Ac<sub>4</sub>CIIrSe (C2/m, #12)
functional: DFT-r2SCAN
volume: 32.9 A^3/atom

ZrCuPS (Pnma)
functional: DFT-r2SCAN
volume: 18.3 A^3/atom

BeRu<sub>4</sub>SiTi<sub>2</sub> (I4<sub>1</sub>/amd, #141)
functional: DFT-r2SCAN
volume: 13.0 A^3/atom

LiO<sub>2</sub>Sb (P2<sub>1</sub>/c, #14)
functional: r2SCAN+rVV10
volume: 14.2 A^3/atom

Hf3Ag (Pm-3m)
functional: DFT-r2SCAN
volume: 20.6 A^3/atom

Bi2SnS4 (R-3m)
functional: r2SCAN+rVV10
volume: 25.6 A^3/atom

N<sub>14</sub>Sc<sub>9</sub>Ti<sub>4</sub> (P-1, #2)
functional: DFT-r2SCAN
volume: 11.1 A^3/atom

O<sub>8</sub>Ru<sub>3</sub> (Pmma, #51)
functional: DFT-r2SCAN
volume: 11.9 A^3/atom